With r2SCAN, we obtain for Pb₄NaB₃N₆ (Im-3m, cubic) a density of states within about 0.4 eV of the Fermi energy of 0.088 states/eV per atom, a Hill-averaged shear modulus GH of 36.26 GPa, a Hill-averaged Young's modulus of 94.82 GPa, an elastic tensor component C11 of 130.9 GPa, an elastic tensor component C12 of 57.69 GPa and an elastic tensor component C44 of 36.03 GPa.
Calculations on Al₄AuCuCo₄Ir₂Mn₄ (I-42m, tetragonal) with PBEsol yield a density of states within about 0.4 eV of the Fermi energy of 0.512 states/eV per atom, a spin polarization near EF of 27.54 %, a highest spin magnetic moment among all atomic sites of 3.120 μB and a ΔE_mix vs. P-4m2 Mn₂IrCo₂CuAl₂ and P-4m2 Mn₂IrCo₂AuAl₂ of -2.912 meV per atom.
With HSE03, we obtain for Ti₁₃Si₃ (Pmm2, orthorhombic) a density of states within about 0.4 eV of the Fermi energy of 0.751 states/eV per atom.
With r2SCAN, we obtain for Te substituting for P in Sr4PSe2 (Cmcm) (1 in 6) a density of states within about 0.4 eV of the Fermi energy of 0.422 states/eV per atom.
Calculations on ZnPt₆Sb (P4/mmm, tetragonal) with r2SCAN yield a density of states within about 0.4 eV of the Fermi energy of 0.480 states/eV per atom.
With HSE06, we obtain for a neutral zinc vacancy (V(Zn)) in ZnZrY (Cmcm, orthorhombic) (cell size N_atoms = 36) a density of states within about 0.4 eV of the Fermi energy of 0.668 states/eV per atom.
With MS0, we obtain for AgPd₄ (R-3m, rhombohedral) a density of states within about 0.4 eV of the Fermi energy of 1.324 states/eV per atom.
Calculations on Pb substituting for Si in Hf2Si (I4/mcm) (1 in 8) with HSEsol yield a density of states within about 0.4 eV of the Fermi energy of 0.300 states/eV per atom.
With r2SCAN+SOC, we obtain for a palladium-on-gold substitution (Pd(Au)) in Sn₃AuBa₂ (Fmmm, orthorhombic) (substituted fraction x = 1/4) a density of states within about 0.4 eV of the Fermi energy of 0.386 states/eV per atom.
Calculations on MoSr₂O₄ (Fmmm, orthorhombic) with MS2 yield a density of states within about 0.4 eV of the Fermi energy of 0.361 states/eV per atom.
With rVV10, we obtain for a zinc-on-mercury substitution (Zn(Hg)) in InHgCl (I4/mmm, tetragonal) (Zn doping level: 25%) (remark: doubtful: the k-mesh, or the interpolation on it, may be too coarse) a density of states within about 0.4 eV of the Fermi energy of 0.084 states/eV per atom.
Calculations on a neutral oxygen interstitial (Oᵢ) in CoZr₆Si₂ (P31m, trigonal) (cell size N_atoms = 27) with r2SCAN yield a density of states within about 0.4 eV of the Fermi energy of 0.874 states/eV per atom.
With MS-PBEl, we obtain for a neutral nitrogen vacancy (V(N)) (6-fold site) in Zr₆ScN₈ (Fm-3m, cubic) (cell size N_atoms = 30) a density of states within about 0.4 eV of the Fermi energy of 0.176 states/eV per atom.
With HSE06, we obtain for Au₄MgCa₂Sr (R-3m, rhombohedral) a density of states within about 0.4 eV of the Fermi energy of 0.443 states/eV per atom.
With HISS, we obtain for Ni₃Pt₂RuCo (Imm2, orthorhombic) a density of states within about 0.4 eV of the Fermi energy of 0.297 states/eV per atom, a spin polarization near EF of -20.67 % and a highest spin magnetic moment among all atomic sites of 2.419 μB.
With MS0, we obtain for CrTiP₈ (C2, monoclinic) a density of states within about 0.4 eV of the Fermi energy of 0.286 states/eV per atom, a spin polarization near EF of -57.83 % and a highest spin magnetic moment among all atomic sites of 1.659 μB.
Calculations on FeCo20Pd9 (P31m) with PBEsol yield a density of states within about 0.4 eV of the Fermi energy of 1.003 states/eV per atom, a spin polarization near EF of -61.06 % and a highest spin magnetic moment among all atomic sites of 2.927 μB.
Calculations on Sc6InAl5 (Immm) with LDA yield a density of states within about 0.4 eV of the Fermi energy of 0.583 states/eV per atom.
Calculations on As substituting for Se in NpOSe (P4/nmm) (1 in 8) with MS-PBEl (remark: doubtful) yield a density of states within about 0.4 eV of the Fermi energy of 0.829 states/eV per atom and a spin polarization near EF of 91.54 %.
Calculations on SnSi₃C₂Ge₂ (Pm, monoclinic) with PBEsol yield a density of states within about 0.4 eV of the Fermi energy of 0.100 states/eV per atom.
With PBEsol, we obtain for a titanium-on-zirconium substitution (Ti(Zr)) in Ga₄ZrSc (F-43m, cubic) (substituted fraction x = 1/4) a density of states within about 0.4 eV of the Fermi energy of 0.426 states/eV per atom.
With PBEsol, we obtain for FeSc₆Te₂ (P-62m, hexagonal) a density of states within about 0.4 eV of the Fermi energy of 1.025 states/eV per atom.
Calculations on SrCaSi2N2 (P21/m) with N12 yield a density of states within about 0.4 eV of the Fermi energy of 0.136 states/eV per atom.
Calculations on ZrBi (P213) with LDA yield a density of states within about 0.4 eV of the Fermi energy of 0.534 states/eV per atom.
With LDA, we obtain for a copper-on-gold substitution (Cu(Au)) (8-fold site) in Sn₃Au₈Ba₃ (C2/m, monoclinic) (Cu doping level: 12.5%) a density of states within about 0.4 eV of the Fermi energy of 0.409 states/eV per atom.
Calculations on Nb₂Ta₄HfC₇ (P-1, triclinic) with optB88-vdW yield a density of states within about 0.4 eV of the Fermi energy of 0.304 states/eV per atom.
Calculations on an indium-on-antimony substitution (In(Sb)) in VZr₆Sb₂ (P31m, trigonal) (substituted fraction x = 1/6) with PBEsol yield a density of states within about 0.4 eV of the Fermi energy of 0.904 states/eV per atom.
Calculations on MoCo3Si2Ge2 (P1) with WC yield a density of states within about 0.4 eV of the Fermi energy of 0.809 states/eV per atom.
With BLYP, we obtain for a neutral indium vacancy (V(In)) in In₂Cu₂PdPtZr₂ (P-4m2, tetragonal) (cell size N_atoms = 32) a density of states within about 0.4 eV of the Fermi energy of 0.541 states/eV per atom.
Calculations on Zn₉Ni₂Hf₃ (Immm, orthorhombic) with mBEEF yield a density of states within about 0.4 eV of the Fermi energy of 0.461 states/eV per atom.
With r2SCAN, we obtain for Pd₈PtSr₃ (C2/m, monoclinic) a density of states within about 0.4 eV of the Fermi energy of 0.593 states/eV per atom.
With BLYP, we obtain for an iridium-on-ruthenium substitution (Ir(Ru)) in Ga₂Ru₂YB (P4/mmm, tetragonal) (substituted fraction x = 1/8) a density of states within about 0.4 eV of the Fermi energy of 0.361 states/eV per atom.